| formula | symmetry | case | method | remark | result |
|---|---|---|---|---|---|
| Hf(CH3NCH2)/HfSi(210) (Si termination, lattice parameters b < c < a) | - | - | r2SCAN+rVV10//rev-vdW-DF2 | the same calculation in rev-vdW-DF2 missed its lab check | E_form using solid Hf and CH4, NH3 and H2 gases as references 2.12 eV |
| 4H-SiC | - | N_{i}–Ti_{Si} pair, 4H polytype, charge 0, Cs symmetry, local vibrational mode: the highest of 2, mainly a stretch of C-N | r2SCAN | - | ω_harm 1417 1/cm; harmonic wavenumber after ¹⁴N → ¹⁵N isotopic substitution at the defect N atom 1391 1/cm; harmonic frequency with ¹³C replacing one ¹²C atom 1.34 Å from the defect's N 1394 1/cm |
| thermal ALD of Co on Co(0001) from Co(tmeda)Cl2, then chd | - | doses: 10 Pa for 2 s then 100 Pa for 10 s, with 5 s purges, chd: 1,3-cyclohexadiene, tmeda: tetramethylethylenediamine | a mean-field microkinetic model on RPBE//rev-vdW-DF2 (worse than guessing on published processes) | this model missed its lab check; the model has no sink for the precursor's carbon, so any that stays limits growth; saturation is unsure, as dense layers rebuild the surface; no growth of Co, with solid C favoured; that may be false, as this functional puts deposition too far uphill | net areal density of Co atoms added per cycle at 100 °C 0.00 atoms/nm²; net areal density of Co atoms added per cycle at 400 °C 0.00 atoms/nm² |
| Se on Si's site near the interface of pseudomorphic Si0.75Ge0.25 on Si(001) | - | 2.1 Å into the Si0.75Ge0.25 from interface 1, at a site bonded to 4 Si | HSE06 | one site in one model; this method missed its lab check | energy of the +2/+1 transition level relative to the valence-band edge of Si0.75Ge0.25 0.30 eV; trap depth below the Si0.75Ge0.25 conduction band edge, +2/+1 transition 0.61 eV; (+2/+1) charge transition level above the Si VBM 0.56 eV; thermodynamic transition level (+2/+1), energy below the conduction band minimum of Si 0.57 eV; energy of the +1/0 transition level relative to the valence-band edge of Si0.75Ge0.25 0.65 eV; trap depth below the Si0.75Ge0.25 conduction band edge, +1/0 transition 0.26 eV |
| a free-standing (001) film of 2 cation layers cut from polar orthorhombic (Pca21) ZrO2 | - | polar axis c, with 2 H2O taken up on each face per 27 Å² cell | r2SCAN+rVV10 | not checked against measurements; it may have no barrier to the lower form; sensitive to the arrangement of H; only metastable; the k-mesh can miss a band edge | χ (bulk CBM, P⁺ surface) 1.36 eV; electron affinity from the bulk CBM at the negative polar surface 1.62 eV |
| C | Fd-3m, No. 227 | Os_{C}, charge -1, spin 1/2, about C3v symmetry | PBEsol on HSE06 geometries | - | total net spin on carbon atoms 0.80 electrons; total net spin on osmium atoms 0.20 electrons |
| rhodium silicide RhSi | Pnma, No. 62 | chlorine diffusing interstitially, at rest Cl takes a site of Si and pushes that atom out, in the slowest direction, along [100] | PBEsol + harmonic transition-state theory on rescaled r2SCAN geometries and vibrations | not checked against measurements; the small cell strains the saddle, raising its energy; the barrier for three-dimensional diffusion is at rougher settings; one hop wasn't confirmed by a DFT saddle, so a barrier may be higher; most of the impurity would be trapped at vacancies, so a measured diffusivity would be lower | log₁₀[D(100 °C)/(m² s⁻¹)] -28.0; log₁₀[D(400 °C)/(m² s⁻¹)] -18.4; log₁₀[D(800 °C)/(m² s⁻¹)] -14.0; effective activation energy of diffusivity, −kB d(ln D)/d(1/T), at 400 °C 1.59 eV; log10 D0 (D0 in m²/s, T = 400 °C) -6.5 |
| fluorinated alpha-Al2O3 (0001) with 15.3 bridge-bonded F/nm² | - | recoil ejection of AlF3 from the surface, kick along the outward normal to the group AlF3 as a whole with ligands that it shared with its neighbours, which has 3 Al-O and 3 F-Al bonds to the surface and whose Al lies 0.84 Å below the highest atom, 1.37 nm² cell at 0 K | r2SCAN molecular dynamics | not checked against measurements | est. post-escape outward K.E. of AlF3 (recoil energy 6.933 eV) 0.19 eV; est. post-escape outward K.E. of AlF3 (recoil energy 8.001 eV) 1.07 eV; est. post-escape outward K.E. of AlF3 (recoil energy 13.04 eV) 5.25 eV |
| reaction AlH3(N(CH3)3)* → AlH3* + N(CH3)3* on Al-terminated γ-TiAl(110) precovered with 8.8 Cl per nm² | - | 1.37 nm² cell | harmonic transition-state theory on r2SCAN+rVV10//rev-vdW-DF2 | the same calculation in rev-vdW-DF2 missed its lab check on clean surfaces' barriers; the layer has a lower arrangement that the search missed; the surface itself rearranges; counts from the reactant's rearranged layer; the search may have missed a lower arrangement of the layer; may include a further rebuilding of the surface; the layer is metastable; only an estimate, as no saddle converged; the slab's lower magnetic state isn't used; may be too fast, as any rise to the separated fragments isn't counted | log10 of the probability of reaction per impinging gas molecule at 300 °C, provided the layer does not block it 0.0 |
| the aqueous equilibrium [Y(C6H4O2)(H2O)6]⁺ + C6H4O2²⁻ ⇌ [Y(C6H4O2)2(H2O)4]⁻ + 2 H2O | - | ligand, in any protonation state: catecholate | ωB97M-V/SMD//B3LYP-D4 with 12 explicit outer waters | this method missed its lab check; the method's mean absolute error on like measurements is 2.5 log units | log10 of the stability constant at 25 °C 7.9; ΔG°_rxn(25 °C) -44.8 kJ/mol |
| amorphous 5:1:3 indium-gallium-zinc oxide | - | In atom (bonded to 6 O; 3.91 Å from the defect) at an O vacancy holding one H (charge -1; as H on metal; the missing O was bonded to 2 In and 2 Zn; nearest metals In at 1.7 Å, In at 2.0 Å, Zn at 2.3 Å, Zn at 2.9 Å and Ga at 3.6 Å) | HSE06 on r2SCAN geometries | such values missed their lab check, which had only other elements; a learned potential made the glass; it may ionize in a larger cell; metals trap two of the electrons, and in HSE06 such forms are almost never as stable as charge +1 | C_Q (e²qQ/h) of ¹¹⁵In -217 MHz |
| a Ge dangling bond (backed by two Ge and one O) near the interface of HfO2 on Ge(001) | - | 0.4 Å into the Ge from interface 2, the lower (001) face of Ge against HfO2, total charge 0, reaction: among the atoms of Ge-H + HF, a step that breaks Ge-H, O-Hf, Hf-O, O-H and Hf-F and forms Ge-F, Hf-O and H-H | r2SCAN+rVV10 | one path at one site in one model; a more direct path may be much lower; an end point may not be fully relaxed; may include a change elsewhere in the stack; more than one step, with one saddle converged; not checked against measurements | transition-state energy relative to the isolated neutral passivated site and gas-phase HF -0.01 eV |
| BH3(ads) → BH2(ads) + H(ads) on Me-amd-precovered (2.5 nm⁻²) Ir(111) | - | 1.61 nm² cell, Me-amd: N,N'-dimethylacetamidinate | harmonic transition-state theory on r2SCAN+rVV10//rev-vdW-DF2 | the same calculation in rev-vdW-DF2 missed its lab check on clean surfaces' barriers; no saddle was found on the path; further bonds break past the saddle | log10 kf(200 °C) in s⁻¹ 13.0; log10 kf(300 °C) in s⁻¹ 13.1; log10 kf(400 °C) in s⁻¹ 13.1; log10(k_rev/s⁻¹) at 300 °C, per site at unit coverages 12.4 |
| non-crystalline In-Ga oxide of metal composition In:Ga = 1:5 | - | O atom (neighbours Ga at 1.95 Å (which has 5 O), Ga at 2.01 Å (6 O), In at 2.07 Å (5 O), Ga at 2.26 Å (4 O); 2.57 Å from the defect) at interstitial H (charge -1; as H on metal; nearest metals Ga at 1.6 Å, In at 2.1 Å, Ga at 3.0 Å, Ga at 3.0 Å and Ga at 3.3 Å) | LAK on r2SCAN geometries | such values missed their lab check; a learned potential made the glass; usually not the lowest form at this charge | ¹⁷O quadrupole coupling constant (C_Q) 3.82 MHz; asymmetry parameter of the nuclear quadrupole interaction 0.80 |
| bixbyite In2O3 | - | Sn_{In}–Mg_{In} pair, charge +1, spin 1/2, on the In site with 6 O at a mean 2.18 Å and the In site with 6 O at a mean 2.19 Å, about C1 symmetry, nucleus: In with 5 O at 2.09 to 2.19 Å, 2.6 Å from the atom with the most spin | HSE06 | the isotropic part lacks core polarization | ¹¹⁵In HFC tensor principal value closest to zero -183 MHz; principal ¹¹⁵In hyperfine coupling constant of intermediate magnitude -185 MHz; A(¹¹⁵In) principal value (largest in magnitude) -187 MHz |
| non-crystalline Ga-Zn oxide of metal composition Ga:Zn = 2:1 | - | O atom (bonded to 2 Ga and 1 Zn; 3.96 Å from the defect) at interstitial H (charge -1; as a hydroxyl; nearest metals Ga at 2.4 Å, Ga at 2.6 Å, Ga at 2.8 Å, Ga at 2.9 Å and Ga at 3.1 Å) | r2SCAN | not checked against measurements; a learned potential made the glass; metals trap two of the electrons; without the cell's charged background, about 0.2 eV higher per unit of positive charge; with the core hole its sign may differ | initial-state O 1s binding energy relative to the average for oxygen in the defect-free film 0.29 eV; initial-state contribution to the O 1s binding energy shift, referenced to the same atom with no defect present 0.20 eV |